[DD-PBE0 + transition-state theory with r2SCAN prefactors] an O vacancy in amorphous In-Si oxide (In:Si = 5:1), mean over sites (remark: a learned potential made the glass; not checked against measurements; in r2SCAN it would probably ionise first at most sites; a larger cell would probably lower r2SCAN's barrier at most sites): log10 of the lowest-barrier hop's rate per second (charge 0, the vacancy moves, at 100 °C) = -6.1, log10 of the lowest-barrier hop's rate per second (charge 0, the vacancy moves, at 250 °C) = -0.6, log10 of the lowest-barrier hop's rate per second (charge 0, the vacancy moves, at 400 °C) = 2.5
[DD-PBE0 + transition-state theory with r2SCAN prefactors] H_O in a-SnZnO (Sn:Zn = 2:1), mean over sites (remark: a learned potential made the glass; not checked against measurements; in r2SCAN it would probably ionise first at some sites): log10 of the lowest-barrier hop's rate per second (charge +1, from H on metal to a hydroxyl, at 100 °C) = -0.7, log10 of the lowest-barrier hop's rate per second (charge +1, from H on metal to a hydroxyl, at 250 °C) = 3.3, log10 of the lowest-barrier hop's rate per second (charge +1, from H on metal to a hydroxyl, at 400 °C) = 5.5
[r2SCAN + transition-state theory] interstitial O in amorphous In-Ga-Zn oxide (In:Ga:Zn = 1:4:1), mean over sites (remark: a learned potential made the glass; not checked against measurements; it may sooner change its charge at most sites; a lower hop is often missed): log10 of the lowest-barrier hop's rate per second (charge 0, the O-O bond passes to another pair of O, at 100 °C) = -0.8, log10 of the lowest-barrier hop's rate per second (charge 0, the O-O bond passes to another pair of O, at 250 °C) = 3.1, log10 of the lowest-barrier hop's rate per second (charge 0, the O-O bond passes to another pair of O, at 400 °C) = 5.3
[HSE06 + transition-state theory with r2SCAN prefactors] amorphous tin zinc oxide (Sn:Zn = 1:2 in atomic ratio) with interstitial hydrogen, mean over sites (remark: a learned potential made the glass; not checked against measurements; in r2SCAN it would probably ionise first at some sites): log10 of the lowest-barrier hop's rate per second (charge -1, H moves among the metals, at 100 °C) = 0.2, log10 of the lowest-barrier hop's rate per second (charge -1, H moves among the metals, at 250 °C) = 3.9, log10 of the lowest-barrier hop's rate per second (charge -1, H moves among the metals, at 400 °C) = 6.0
[HISS + transition-state theory with r2SCAN prefactors] interstitial H in amorphous Ga-Sn oxide (Ga:Sn = 1:1), mean over sites (remark: a learned potential made the glass; not checked against measurements): log10 of the lowest-barrier hop's rate per second (charge +1, the proton moves to another O, at 100 °C) = 4.1, log10 of the lowest-barrier hop's rate per second (charge +1, the proton moves to another O, at 250 °C) = 6.6, log10 of the lowest-barrier hop's rate per second (charge +1, the proton moves to another O, at 400 °C) = 8.0
[HSE06 + transition-state theory with r2SCAN prefactors] an O vacancy in amorphous In-Al oxide (In:Al = 2:1), mean over sites (remark: a learned potential made the glass; not checked against measurements; leaves out hops that are too fast for the theory, which lowers the mean): log10 of the lowest-barrier hop's rate per second (charge +2, the vacancy moves, at 400 °C) = 8.6
[HSE06 + transition-state theory with r2SCAN prefactors] an interstitial H2 molecule in amorphous InGaZnO4, mean over sites beside voids (remark: a learned potential made the glass; not checked against measurements): log10 of the lowest-barrier hop's rate per second (charge 0, H2 moves to another place, at 100 °C) = 1.6, log10 of the lowest-barrier hop's rate per second (charge 0, H2 moves to another place, at 250 °C) = 4.7, log10 of the lowest-barrier hop's rate per second (charge 0, H2 moves to another place, at 400 °C) = 6.5
[HSE06 (relaxed in HSE06) + transition-state theory with r2SCAN prefactors] H_O (one H on an O site) in amorphous In-Ga-Mg oxide with In:Ga:Mg = 1:1:1, mean over sites (remark: a learned potential made the glass; not checked against measurements): log10 of the lowest-barrier hop's rate per second (charge +1, H moves among the metals, at 100 °C) = -9.5, log10 of the lowest-barrier hop's rate per second (charge +1, H moves among the metals, at 250 °C) = -2.9, log10 of the lowest-barrier hop's rate per second (charge +1, H moves among the metals, at 400 °C) = 0.8
[DD-PBE0 + transition-state theory with r2SCAN prefactors] an O vacancy holding two H in amorphous In-Ga oxide (In:Ga = 1:2), mean over sites (remark: a learned potential made the glass; not checked against measurements; only 4 of 8 sites gave a value; a larger cell would probably lower r2SCAN's barrier at some sites): log10 of the lowest-barrier hop's rate per second (charge 0, from two H on metals to one H on metal and a hydroxyl, at 100 °C) = 0.0, log10 of the lowest-barrier hop's rate per second (charge 0, from two H on metals to one H on metal and a hydroxyl, at 250 °C) = 3.8, log10 of the lowest-barrier hop's rate per second (charge 0, from two H on metals to one H on metal and a hydroxyl, at 400 °C) = 5.9
[DD-PBE0 + transition-state theory with r2SCAN prefactors] amorphous gallium zinc oxide (Ga:Zn = 1:2 in atomic ratio) with interstitial oxygen, mean over sites (remark: a learned potential made the glass; not checked against measurements; it may sooner change its charge at most sites; a lower hop is often missed): log10 of the lowest-barrier hop's rate per second (charge 0, the O-O bond passes to another pair of O, at 100 °C) = -8.9, log10 of the lowest-barrier hop's rate per second (charge 0, the O-O bond passes to another pair of O, at 250 °C) = -2.6, log10 of the lowest-barrier hop's rate per second (charge 0, the O-O bond passes to another pair of O, at 400 °C) = 0.9
[DD-PBE0 + transition-state theory with r2SCAN prefactors] H_O in a-InGaO (In:Ga = 2:1), mean over sites (remark: a learned potential made the glass; not checked against measurements; in r2SCAN it would probably ionise first at some sites): log10 of the lowest-barrier hop's rate per second (charge +1, from H on metal to a hydroxyl, at 100 °C) = -2.3, log10 of the lowest-barrier hop's rate per second (charge +1, from H on metal to a hydroxyl, at 250 °C) = 2.1